| Compound | Symmetry | System | Method | Remark | Substitution energy [eV] |
|---|---|---|---|---|---|
| CaLaPd5P2 | P4/mmm | Hf substituting for Ca, 1 in 4 | r2SCAN meta-GGA | doubtful | -0.30 |
| InAlP₂ (indium aluminum phosphide) | Cm | Se at the P position (SeP) (site 1 of 6), 1 in 18 | DFT-LDA | doubtful: it includes the strain energy of another functional's geometry | 0.33 |
| intermetallic Nb₂MoNi | P4/mmm | Ta at the Nb position (TaNb), 1 in 16 | r2SCAN+SOC | doubtful: it includes the strain energy of another functional's geometry | -0.33 |
| intermetallic ScPdGa₄ | P2₁/m | Zn at the Ga position (ZnGa) (5-fold site), 1 in 16 | r2SCAN+SOC | doubtful: it includes the strain energy of another functional's geometry | 0.09 |
| Bi8Se3 | C2/m | Cl substituting for Se (6-fold site), 1 in 9 | r2SCAN+D4 | doubtful | -0.24 |
| VCo6Ge | P4/mmm | Si substituting for Ge, 1 in 4 | BEEF-vdW | doubtful: it includes the strain energy of another functional's geometry | -0.75 |
| intermetallic Pd₂In₃ | P3̄m1 | Ti at the In position (TiIn) (6-fold site), 1 in 18 | DFT (PBEsol) | - | 0.43 |
| intermetallic CoAl₂ | P4/mmm | Cd at the Al position (CdAl), 1 in 16 | SevenNet-0 (machine-learned potential) | - | 1.23 |
| intermetallic ScRh₂Ni | P4/mmm | Fe at the Rh position (FeRh), 1 in 16 | DFT (PBEsol) | - | 0.81 |
| NiV₂Se₆ (nickel vanadium selenide) | C2/m | Hf at the vanadium position (Hf(V)), 1 in 6 | r2SCAN+rVV10+SOC | doubtful: it includes the strain energy of another functional's geometry | -1.40 |
| Sc₂GaAl₂N₅ (scandium gallium aluminum nitride) | R3̄m | In at the Ga position (InGa), 1 in 4 | r2SCAN meta-GGA | - | 1.35 |
| K₂ScTlI₆ (potassium scandium thallium iodide) | R3 | Br at the I position (BrI) (site 2 of 2), 1 in 24 | DFT (PBEsol) | - | -0.49 |